Computed values

1. N on O's site with added H near the interface of amorphous SiO2 on amorphous InGaZnO4 (model 2), z = 6.4 Å into amorphous InGaZnO4, with z = 0 at interface 1: HISS (remark: one site in one model; shallow levels aren't counted; includes a wider rearrangement of the stack; a more oxidized form may be more stable; its depth differs with its charge) stable charge with the Fermi level at the VBM of amorphous InGaZnO4 6 e, stable charge with the Fermi level at the CBM of amorphous InGaZnO4 0.00 e